Mn5Ge3 (P63/mcm), (10-10) surface / r2SCAN / surface energy γ 1.4 J m-2
Al2CaO16Si6(01-1) (No. 1) / r2SCAN / surface energy γ 1.4 J m-2
C4FTh5(001) (No. 12) / r2SCAN / surface energy γ 0.8 J m-2
Hf3MgN4(101) (No. 12) / r2SCAN / surface energy γ 1.6 J m-2
PaZr2(0001) (No. 187) / r2SCAN+rVV10 / surface energy γ 2.0 J m-2
HfNZr(130) (No. 31) / r2SCAN / surface energy γ 2.4 J m-2
CdCsTe3Y(010) (No. 63) / r2SCAN (remark: may be polar) / surface energy γ 0.6 J m-2
ordered Cd0.125Zn0.875InPS(-412) (No. 1) / r2SCAN / surface energy γ 0.6 J m-2
Pd5Sc6Tc(100) (No. 65) / r2SCAN / surface energy γ 1.4 J m-2
Ga3Ti4V(116) (No. 139) / r2SCAN / surface energy γ 2.1 J m-2
Co4Ga5Mn(203) (No. 123) / r2SCAN / surface energy γ 1.9 J m-2
Th3P4-type La3Te4(211) / r2SCAN / surface energy γ 0.5 J m-2
CdIn2SnAs4 (I-42m), (211) surface / r2SCAN+rVV10 / surface energy γ 0.8 J m-2
NiO3Te(100) (No. 62) / r2SCAN+U+rVV10 / surface energy γ 0.8 J m-2
AuMg4O16Ti5(01-2) (No. 1) / r2SCAN (remark: may be polar) / surface energy γ 1.0 J m-2
CaO3Si(11-1) (No. 15) / r2SCAN (remark: perhaps lowered by a distortion) / surface energy γ 0.8 J m-2
Hf14ZrMoO32 (P1), (101) surface / r2SCAN / surface energy γ 1.6 J m-2
ThAl4C4 (P-3m1), (01-11) surface / r2SCAN / surface energy γ 1.5 J m-2
cubic O3PbTi(210) (No. 221) / r2SCAN / surface energy γ 0.8 J m-2
Ba16Cu31NaO32(10-1) (No. 12) / r2SCAN (remark: may be polar) / surface energy γ 0.8 J m-2
Mg16Sr3(0001) (No. 194) / r2SCAN / surface energy γ 0.8 J m-2
Bi2CuKS4(100) (No. 36) / r2SCAN+rVV10 / surface energy γ 0.5 J m-2
GeTe(011) (No. 62) / r2SCAN+D4 / surface energy γ 0.3 J m-2
Cl2Nd2O7Ta2(40-1) (No. 12) / r2SCAN / surface energy γ 0.8 J m-2